Simulation summary

According to r2SCAN+rVV10, Pt(MeCp)Me3 adsorbed on bare Si0.5Ge0.5(100), with buckled dimers (p(2×2)) (non-dissociative adsorption, θ = 0.82 nm⁻²) (remark: partly dissociated, with a bond stretched by over 18%; one random arrangement of the alloy; at best metastable, as a reacted form is lower in r2SCAN+rVV10) has a largest change in C–C bond distance upon adsorption of -0.055 angstrom and a maximum adsorption-induced C–H bond length change of 0.016 angstrom.